Calculated properties

Formula, Case, Method, Remark, Result
amorphous Al2O3 with 7.2 OH per nm², "reaction O-H* + Mo(PhEt)2 → O-Mo(PhEt)(PhEt·H)* (Mo(PhEt)2 = bis(ethylbenzene)molybdenum) at a full inhibitor layer of bis(dimethylamino)dimethylsilane (bound by SiMe2(NMe2)2 + H* → SiC4H12N* + C2H7N; 1.8 per nm²), 1.11 nm² cell, gas at 10 Pa", transition-state theory on r2SCAN+rVV10, "not checked against measurements; a spectator ligand has slipped on or left its metal; an unconfirmed saddle; crowded by its periodic images; one patch of a glass that a learned potential made; the product can fall back, so it assumes a further step that takes 1 s; the slab has a lower form; with estimated vibrations", "log10 of the net rate per site in s⁻¹, ignoring competing reactions (150 °C) -30.6; log10 of the net rate per site in s⁻¹, ignoring competing reactions (250 °C) -27.5; log10 of the net rate per site in s⁻¹, ignoring competing reactions (350 °C) -25.6"
bare Cu(111) slab, "reaction Hf(NMe2)4 → C8H23HfN4* + H* (by C-H scission; Hf(NMe2)4 = tetrakis(dimethylamido)hafnium) at a full inhibitor layer of 1-octanethiol (bound by OctSH → C8H17S* + ½ H2; 6.1 per nm²), lateral cell area: 1.48 nm²", r2SCAN+rVV10, "not checked against measurements; a structure isn't fully relaxed; a surface atom is drawn up, over an unknown barrier; from a constrained structure, not a true saddle; its electronic state is in doubt", transition-state energy (relative to the separated reactants) 4.35 eV; activation barrier (from the adsorbed state) 4.84 eV
amorphous indium gallium zinc oxide with an atomic ratio of In:Ga:Zn = 2:1:2, "In atom (bonded to 5 O; 3.29 Å from the defect) at interstitial H (charge +1; as a hydroxyl; nearest metals Ga at 2.3 Å, Zn at 2.4 Å, Ga at 2.5 Å, Ga at 2.9 Å and In at 3.3 Å)", DFT-r2SCAN, "such values missed their lab check, which had only other elements; a learned potential made the glass; includes a lasting rearrangement of the glass", quadrupole coupling C_Q of ¹¹⁵In 186 MHz; field-gradient asymmetry η 0.71
aqueous oxidation of the Si-Si bond of Si(SiH3)(NH2)(OH)-SiH3 (a cluster model of silicon with nitrogen) by HO2⁻, "3 more waters included explicitly, 1 mol dm⁻³ etchant, oxidation proceeds stepwise", B3LYP-D4/C-PCM, this method missed its lab check, Gibbs energy rise at 25 °C (between the two points that set ωB97M-V's barrier) 42.6 kJ/mol